* gaseous Ta(OMe), name: methoxotantalum: ωB97M-V//ωB97X-D3(BJ) tantalum 5d content of the orbital containing the added electron in the relaxed negative ion 85 %, proportion of the additional electron's orbital in the relaxed negative ion not described by the free atoms' occupied shells 11 %, rms radius of the anion orbital holding the extra electron after geometry relaxation 1.7 Å
* H2O* + Cl* → HCl* + OH* over the Ni-terminated δ-Ni2Si (100) surface (cell axes b < a < c): harmonic transition-state theory on rev-vdW-DF2 (remark: this method missed its lab check on barriers) log₁₀(k_−1/s⁻¹), reverse step, per site with θ = 1 for each reacting adsorbate, T = 300 °C 13.1
* alpha-aluminium oxide, interstitial molybdenum atom: HSE06 hybrid DFT (remark: a lower state may be missing; the carriers may be the host's own; a charge may not be stable; this method missed its lab check) q_max (stable charge states) 6 e
* amorphous In-Zn oxide (In:Zn = 1:1), O atom (bonded to 4 Zn; 3.34 Å from the defect) at an O vacancy (charge 0; the missing O was bonded to 1 In and 3 Zn; nearest metals In at 1.5 Å, Zn at 1.7 Å, Zn at 2.4 Å, Zn at 2.4 Å and In at 3.4 Å): HSE06 on r²SCAN geometries (remark: such values missed their lab check; a learned potential made the glass) ¹⁷O QCC (C_Q) 2.67 MHz